{"formula": "triclinic Cd1 O6 Sr2 Tc1", "sg": "P-1, no. 2", "xc": "r²SCAN", "field gradient Vzz (Sr) [×10²¹ V/m²]": -3.84, "field gradient's asymmetry (Sr)": 0.21, "quadrupole coupling size (Sr) [MHz]": 28.4, "highest NQR line (Sr) [MHz]": 4.71, "field gradient Vzz (Cd) [×10²¹ V/m²]": 3.70, "field gradient's asymmetry (Cd)": 0.88}
{"formula": "monoclinic Ba1 Mg2 O7 Si2", "sg": "C2/c, no. 15", "xc": "r²SCAN", "field gradient Vzz (Ba) [×10²¹ V/m²]": -10.0, "field gradient's asymmetry (Ba)": 0.83, "quadrupole coupling size (Ba) [MHz]": 57.3, "highest NQR line (Ba) [MHz]": 31.8}
{"formula": "Ba7RhAu3", "sg": "Cm", "xc": "r²SCAN", "field gradient Vzz (Rh) [×10²¹ V/m²]": 4.41, "field gradient's asymmetry (Rh)": 0.55}
{"formula": "C10H10Cl2N2Pd", "sg": "C2/c", "xc": "r2SCAN+rVV10", "field gradient Vzz (Cl) [×10²¹ V/m²]": 18.3, "field gradient's asymmetry (Cl)": 0.15, "quadrupole coupling size (Cl) [MHz]": 36.2, "highest NQR line (Cl) [MHz]": 18.2}
{"formula": "β-AgI", "sg": "P63mc", "xc": "r2SCAN+rVV10", "field gradient Vzz (Ag) [×10²¹ V/m²]": -0.055, "field gradient's asymmetry (Ag)": 0.00, "field gradient Vzz (I) [×10²¹ V/m²]": 0.67, "field gradient's asymmetry (I)": 0.00, "quadrupole coupling size (I) [MHz]": 11.2, "highest NQR line (I) [MHz]": 3.37}
{"formula": "tetragonal Ir4 Si2 Y1", "sg": "P42/mnm, no. 136", "xc": "r²SCAN", "field gradient Vzz (Y) [×10²¹ V/m²]": 5.75, "field gradient's asymmetry (Y)": 0.87, "field gradient Vzz (Si) [×10²¹ V/m²]": 2.28, "field gradient's asymmetry (Si)": 0.51}
{"formula": "tetragonal In2 Mg6 Zn1", "sg": "P42/mnm, no. 136", "xc": "r²SCAN", "field gradient Vzz (Zn) [×10²¹ V/m²]": -1.64, "field gradient's asymmetry (Zn)": 0.90, "quadrupole coupling size (Zn) [MHz]": 4.83, "highest NQR line (Zn) [MHz]": 1.30, "field gradient Vzz (In) [×10²¹ V/m²]": 3.03, "field gradient's asymmetry (In)": 0.12}
{"formula": "Ba5Ga5Ge", "sg": "P-6m2", "xc": "r²SCAN", "field gradient Vzz (Ge) [×10²¹ V/m²]": -0.63, "field gradient's asymmetry (Ge)": 0.00, "quadrupole coupling size (Ge) [MHz]": 2.98, "highest NQR line (Ge) [MHz]": 0.497}
{"formula": "hexagonal Cl3 La3 O6 Re1", "sg": "P63/m, no. 176", "xc": "r²SCAN", "field gradient Vzz (Cl) [×10²¹ V/m²]": -3.40, "field gradient's asymmetry (Cl)": 0.47, "quadrupole coupling size (Cl) [MHz]": 6.71, "highest NQR line (Cl) [MHz]": 3.48}
{"formula": "tetragonal Au1 Pd4 Sn3 Sr2", "sg": "P-4m2, no. 115", "xc": "r²SCAN", "field gradient Vzz (Sr) [×10²¹ V/m²]": 1.00, "field gradient's asymmetry (Sr)": 0.65, "quadrupole coupling size (Sr) [MHz]": 7.38, "highest NQR line (Sr) [MHz]": 1.19}
{"formula": "monoclinic Ba1 Rh2 Si9", "sg": "C2/c, no. 15", "xc": "r²SCAN", "field gradient Vzz (Ba) [×10²¹ V/m²]": -0.50, "field gradient's asymmetry (Ba)": 0.73, "quadrupole coupling size (Ba) [MHz]": 2.87, "highest NQR line (Ba) [MHz]": 1.56}
{"formula": "hexagonal Al3 Pd2 Sc1", "sg": "P6/mmm, no. 191", "xc": "r²SCAN", "field gradient Vzz (Sc) [×10²¹ V/m²]": 2.94, "field gradient's asymmetry (Sc)": 0.00, "quadrupole coupling size (Sc) [MHz]": 15.7, "highest NQR line (Sc) [MHz]": 3.36, "field gradient Vzz (Pd) [×10²¹ V/m²]": -0.21, "field gradient's asymmetry (Pd)": 0.00}
{"formula": "tetragonal B2 Cr1 Mn5 W2", "sg": "P4/mbm, no. 127", "xc": "r²SCAN", "field gradient Vzz (B) [×10²¹ V/m²]": -0.56, "field gradient's asymmetry (B)": 0.44, "quadrupole coupling size (B) [MHz]": 0.550, "highest NQR line (B) [MHz]": 0.283}
{"formula": "monoclinic Cd1 Cl5 Cs1 Mn1", "sg": "C2/c, no. 15", "xc": "r2SCAN+U+rVV10", "field gradient Vzz (Cs) [×10²¹ V/m²]": 6.56, "field gradient's asymmetry (Cs)": 0.35, "quadrupole coupling size (Cs) [MHz]": 0.544, "highest NQR line (Cs) [MHz]": 0.115, "field gradient Vzz (Cd) [×10²¹ V/m²]": -9.03, "field gradient's asymmetry (Cd)": 0.64}
{"formula": "rhombohedral Ca3 Te2", "sg": "R-3m, no. 166", "xc": "r2SCAN+rVV10", "field gradient Vzz (Te) [×10²¹ V/m²]": 3.49, "field gradient's asymmetry (Te)": 0.00}
{"formula": "Ag3SnI2F6", "sg": "C2/m", "xc": "r²SCAN", "field gradient Vzz (Sn) [×10²¹ V/m²]": 3.40, "field gradient's asymmetry (Sn)": 0.12, "field gradient Vzz (I) [×10²¹ V/m²]": -20.0, "field gradient's asymmetry (I)": 0.92, "quadrupole coupling size (I) [MHz]": 333, "highest NQR line (I) [MHz]": 89.4}
{"formula": "rhombohedral Ag1 In2 Sr1", "sg": "R3m, no. 160", "xc": "r²SCAN", "field gradient Vzz (Sr) [×10²¹ V/m²]": -2.43, "field gradient's asymmetry (Sr)": 0.00, "quadrupole coupling size (Sr) [MHz]": 17.9, "highest NQR line (Sr) [MHz]": 2.99, "field gradient Vzz (Ag) [×10²¹ V/m²]": 8.37, "field gradient's asymmetry (Ag)": 0.00}
{"formula": "rhombohedral Ga2 Zn3", "sg": "R-3m, no. 166", "xc": "r²SCAN", "field gradient Vzz (Ga) [×10²¹ V/m²]": 2.34, "field gradient's asymmetry (Ga)": 0.00, "quadrupole coupling size (Ga) [MHz]": 9.69, "highest NQR line (Ga) [MHz]": 4.84}
{"formula": "orthorhombic Hf3 Sn1 Ti2", "sg": "Cmmm, no. 65", "xc": "r²SCAN", "field gradient Vzz (Ti) [×10²¹ V/m²]": 2.02, "field gradient's asymmetry (Ti)": 0.64, "quadrupole coupling size (Ti) [MHz]": 12.1, "highest NQR line (Ti) [MHz]": 2.47, "field gradient Vzz (Sn) [×10²¹ V/m²]": -5.18, "field gradient's asymmetry (Sn)": 0.88}
{"formula": "CeNi4Si", "sg": "Cmmm", "xc": "r²SCAN", "field gradient Vzz (Si) [×10²¹ V/m²]": 1.25, "field gradient's asymmetry (Si)": 0.25}
{"formula": "Sr2MgCu4Zn3", "sg": "P-4m2", "xc": "r²SCAN", "field gradient Vzz (Sr) [×10²¹ V/m²]": 1.17, "field gradient's asymmetry (Sr)": 0.03, "quadrupole coupling size (Sr) [MHz]": 8.64, "highest NQR line (Sr) [MHz]": 1.44, "field gradient Vzz (Mg) [×10²¹ V/m²]": 0.31, "field gradient's asymmetry (Mg)": 0.00}
{"formula": "cubic spinel zinc germanate", "xc": "r²SCAN", "field gradient Vzz (Zn) [×10²¹ V/m²]": 3.26, "field gradient's asymmetry (Zn)": 0.00, "quadrupole coupling size (Zn) [MHz]": 9.60, "highest NQR line (Zn) [MHz]": 2.88, "field gradient Vzz (Ge) [×10²¹ V/m²]": 0.00, "field gradient Vzz (O) [×10²¹ V/m²]": 11.0}
{"formula": "orthorhombic Mg1 Pd2 Y2", "sg": "Immm, no. 71", "xc": "r²SCAN", "field gradient Vzz (Y) [×10²¹ V/m²]": 2.28, "field gradient's asymmetry (Y)": 0.45, "field gradient Vzz (Mg) [×10²¹ V/m²]": 2.41, "field gradient's asymmetry (Mg)": 0.46, "quadrupole coupling size (Mg) [MHz]": 11.6, "highest NQR line (Mg) [MHz]": 3.34}
{"formula": "Mn2VSe4", "sg": "C2/m", "xc": "r²SCAN", "field gradient Vzz (Mn) [×10²¹ V/m²]": -0.38, "field gradient's asymmetry (Mn)": 0.14, "quadrupole coupling size (Mn) [MHz]": 3.04, "highest NQR line (Mn) [MHz]": 0.907, "field gradient Vzz (V) [×10²¹ V/m²]": 1.84, "field gradient's asymmetry (V)": 0.60}